## amorphous In-Zn oxide (In:Zn = 2:1), O atom (bonded to 2 In and 2 Zn; 3.13 Å from the defect) at an O vacancy holding one H (charge +1; as H on metal; the missing O was bonded to 4 In; nearest metals In at 2.1 Å, In at 2.2 Å, In at 2.4 Å, In at 2.8 Å and Zn at 3.7 Å)
r2SCAN results
remark: not checked against measurements; a learned potential made the glass; the structure isn't a minimum in HSE06; without the cell's charged background, about 0.2 eV higher per unit of positive charge; with the core hole its sign may differ
initial-state O 1s binding-energy shift (relative to its element's mean in the defect-free film): 0.61 eV
initial-state O 1s binding-energy shift (relative to the same atom without the defect): -0.02 eV

## 1 ML H on diamond(111) (one H per topmost C atom), reaction C-H* + ZnEt2 → C-ZnEt* + C2H6 (ligand exchange on a hydrogen-ended surface), 0.88 nm² supercell
transition-state theory on ωB97M-V//r2SCAN+rVV10 with a CCSD(T) cluster correction results
remark: not checked against measurements
log10 of the rate of crossing the barrier in s⁻¹ (from the gas at 1 Torr, per free site, 100 °C): -29.1
log10 of the rate of crossing the barrier in s⁻¹ (from the gas at 1 Torr, per free site, 200 °C): -22.8
log10 of the rate of crossing the barrier in s⁻¹ (from the gas at 1 Torr, per free site, 300 °C): -18.6
log10 of the rate of crossing the barrier in s⁻¹ (from the gas at 1 Torr, per free site, 400 °C): -15.7
log10 of the rate constant of crossing the barrier in s⁻¹ (from the adsorbed state, 100 °C): -24.3
log10 of the rate constant of crossing the barrier in s⁻¹ (from the adsorbed state, 200 °C): -16.5

## reaction 5 Ta(CH3)3Cl2(g) + 25/4 N2H4(g) → Ta5N6(s) + 13/4 N2(g) + 15 CH4(g) + 10 HCl(g)
optB88-vdW//rev-vdW-DF2 results
remark: this method missed its lab check, putting depositions too far uphill
electronic reaction energy: -19.41 eV
reaction free energy with each gas at 1 bar (200 °C): -29.77 eV
reaction free energy with each gas at 1 bar (300 °C): -31.55 eV
reaction free energy with each gas at 1 bar (400 °C): -33.32 eV

## NbB₂ [#191], Li replacing Nb (Li(Nb))
r2SCAN results
Bader charge of Li: 0.88 e
magnetic moment of Li: 0 μB
relaxation volume: -2.8 Å³
shortest Li-B distance: 2.41 Å
shortest Li-Nb distance: 3.09 Å

## a-In-Ga-O (cation ratio In:Ga = 2:1), In atom (bonded to 5 O and 1 H; to 6 O without the defect; 1.86 Å from the defect) at an O vacancy holding one H (charge +1; as H on metal; the missing O was bonded to 2 In and 2 Ga; nearest metals In at 1.9 Å, Ga at 2.0 Å, In at 2.1 Å, Ga at 2.9 Å and Ga at 3.6 Å)
HSE06 on r2SCAN geometries results
remark: such values missed their lab check, which had only other elements; a learned potential made the glass; includes a lasting rearrangement of the glass
quadrupole coupling C_Q of ¹¹⁵In: 157 MHz

## a-In-Zn-O (cation ratio In:Zn = 1:3), O atom (bonded to 1 In and 3 Zn; 3.73 Å from the defect) at an O vacancy (charge +2; the missing O was bonded to 4 Zn; nearest metals Zn at 1.9 Å, Zn at 2.1 Å, Zn at 2.4 Å, Zn at 2.9 Å and Zn at 2.9 Å)
LAK on r2SCAN geometries results
remark: such values missed their lab check; a learned potential made the glass; the sign means little, as η is near 1
quadrupole coupling C_Q of ¹⁷O: 2.39 MHz

## cubic Y₂O₃ [#206], interstitial H (Hᵢ), total magnetic moment 1 μB for q = 0 and 0 μB for q = -1, metastable configuration at q = 0
r2SCAN results
remark: one charge is never the lowest (negative U); such energies were too low in their lab check
vertical emission energy if radiative (electron capture at charge 0): 2.14 eV

## inward diffusive transport of sulfur at the stepped (321)-oriented Mo surface, θ = 1.8 S atoms nm⁻², penetration from the preferred surface site to the preferred site 2.15–4.3 Å deep
BEEF-vdW on rescaled rev-vdW-DF2 geometries results
remark: not checked against measurements; the saddle leads to a state with a displaced host atom
overall barrier (without zero-point energy): 6.72 eV